Simulation summary

r2SCAN+rVV10 run on In1 Rh2 Y3 (No. 123) finished: density of states within about 0.2 eV of the Fermi energy = 0.492 states/eV per atom
rev-vdW-DF2 run on Y2Pt9Ag (P4/mmm), neutral Pt vacancy (site 4 of 4), 24-atom cell finished: density of states within about 0.4 eV of the Fermi energy = 0.773 states/eV per atom